With LC-ωPBE-D3(BJ)/SMD//B3LYP-D4, we obtain for HF₂⁻ attack on cluster-modeled low-k organosilicate (Si(CH₃)₂(OH)-CH₃) in water with Si-C bond rupture (microsolvated by 3 additional H2O, c(etchant) = 1 mol/L, direct path without an adduct) (remark: this method missed its lab check; the change with temperature is unreliable; B3LYP-D4 and ωB97M-V disagree, so the saddle may be misplaced) a decadic logarithm of the Eyring–Polanyi rate per bond in s⁻¹ at 80 °C with etchant at 1 mol dm⁻³ of -14.1.
Calculations on the breaking of the Ge-O bond in a cluster model of SiGe oxide, Ge(OH)₃-OSiH₃, on reaction with H₃PO₄ in the aqueous phase (microsolvated by 3 extra waters, 1 mol/L etchant, associative route) with LC-ωPBE-D3(BJ)/SMD//B3LYP-D4 (remark: this method missed its lab check; the change with temperature is unreliable) yield a decadic logarithm of the Eyring–Polanyi rate per bond in s⁻¹ at 80 °C with etchant at 1 mol dm⁻³ of 5.0 and a decadic logarithm of the Eyring–Polanyi rate per bond in s⁻¹ at 160 °C with etchant at 1 mol dm⁻³ of 4.3.
With r2SCAN-D4/SMD//B3LYP-D4, we obtain for the aqueous oxidation of the Si-H bond of SiH(SiH3)2-H (a cluster model of silicon) by Cl2 (3 further explicit waters, etchant at 1 mol/L, one-step oxidation) (remark: this method missed its lab check; the change with temperature is unreliable) a decadic logarithm of the Eyring–Polanyi rate per bond in s⁻¹ at 80 °C with etchant at 1 mol dm⁻³ of 5.1.
With LC-ωPBE-D3(BJ)/SMD//B3LYP-D4, we obtain for the aqueous cleavage of the Si-H bond of Si(SiH3)(NH2)(OH)-H (a cluster model of silicon with nitrogen) by OH⁻ (microsolvated by 3 extra waters, 1 mol/L etchant, associative route) (remark: this method missed its lab check; the change with temperature is unreliable) a decadic logarithm of the Eyring–Polanyi rate per bond in s⁻¹ at 80 °C with etchant at 1 mol dm⁻³ of 4.3.
Calculations on the aqueous oxidation of the Si-Si bond of SiH2(OH)-Si(GeH3)3 (a cluster model of SiGe) by HO2⁻ (extra explicit H2O: 3, etchant: 1 mol/L, reaction type: multistep oxidation) with ωB97M-V/C-PCM//B3LYP-D4 (remark: this method missed its lab check; the change with temperature is unreliable) yield a decadic logarithm of the Eyring–Polanyi rate per bond in s⁻¹ at 80 °C with etchant at 1 mol dm⁻³ of 9.0.
With PBE0-D3(BJ)/SMD//B3LYP-D4, we obtain for the aqueous cleavage of the Si-O bond of Si(OH)-O at a corner of the prism Si6O9, on the edge between its two triangles, whose other corners bear H (a cluster model of SiO2) by HF (microsolvated by 3 extra waters, 1 mol/L etchant, associative route) (remark: this method missed its lab check; the change with temperature is unreliable) a decadic logarithm of the Eyring–Polanyi rate per bond in s⁻¹ at 80 °C with etchant at 1 mol dm⁻³ of 1.5.
With ωB97M-V/C-PCM//B3LYP-D4, we obtain for the breaking of the Si-N bond by OH⁻(aq) in SiN_x modeled as the cluster Si(NH₂)₂F-NH₂ (microsolvated by 3 extra waters, 1 mol/L etchant, associative route) (remark: this method missed its lab check; the change with temperature is unreliable; ωB97M-V's Si-N barriers are far below those from measured etch rates) a decadic logarithm of the Eyring–Polanyi rate per bond in s⁻¹ at 80 °C with etchant at 1 mol dm⁻³ of 0.8.
With LC-ωPBE-D3(BJ)/SMD//B3LYP-D4, we obtain for the aqueous cleavage of the Si-O bond of Si(C2H5)(OH)2-OSiH3 (a cluster model of a low-k film or a silane's monolayer) by H3PO4 (3 further explicit waters, etchant at 1 mol/L, associative path) (remark: this method missed its lab check; the change with temperature is unreliable) a decadic logarithm of the Eyring–Polanyi rate per bond in s⁻¹ at 80 °C with etchant at 1 mol dm⁻³ of -0.2 and a decadic logarithm of the Eyring–Polanyi rate per bond in s⁻¹ at 160 °C with etchant at 1 mol dm⁻³ of 0.3.